Calculated properties

r²SCAN+rVV10 predicts that MoO₂Cl₂ adsorption on GaN(0001) with Cl coverage of three quarters relative to the top Ga atoms (coverage 0.95 per nm², intact) (remark: distant slab atoms move, so it may depend on the cell's size; the slab has an unscreened polarization field) has a deformation energy of the surface of 1.08 eV, a deformation energy of the adsorbate of 1.24 eV, an interaction energy of the deformed adsorbate and surface of -3.03 eV, a nonlocal dispersion term of the adsorption energy of -0.46 eV, a zero-point energy change on adsorption of 0.04 eV and a highest harmonic wavenumber of the adsorbate of 1042 cm-1. r²SCAN+rVV10 gives atomic N adsorbed on clean Ag(111) (coverage 0.87 per nm²) a deformation energy of the surface of 0.11 eV, an interaction energy of the deformed adsorbate and surface of -2.00 eV, a nonlocal dispersion term of the adsorption energy of -0.13 eV, a zero-point energy change on adsorption of 0.07 eV and a highest harmonic wavenumber of the adsorbate of 397 cm-1. r²SCAN+rVV10 predicts that CpZr(NMe2)3 adsorbed on clean Pd(111) (coverage 0.95 per nm², intact) has a deformation energy of the surface of 0.44 eV, a deformation energy of the adsorbate of 1.37 eV, an interaction energy of the deformed adsorbate and surface of -5.08 eV and a nonlocal dispersion term of the adsorption energy of -1.45 eV. r²SCAN+rVV10 gives AsH3 adsorbed on amorphous HfO2 with 6.7 F per nm² (coverage 0.84 per nm², intact) (remark: one small patch, and a learned potential made the glass; the surface is metastable, as it has a lower form; a bond of the surface opens) a deformation energy of the surface of 0.17 eV, a deformation energy of the adsorbate of 0.07 eV, an interaction energy of the deformed adsorbate and surface of -0.96 eV, a nonlocal dispersion term of the adsorption energy of -0.16 eV, a zero-point energy change on adsorption of 0.07 eV and a highest harmonic wavenumber of the adsorbate of 2290 cm-1.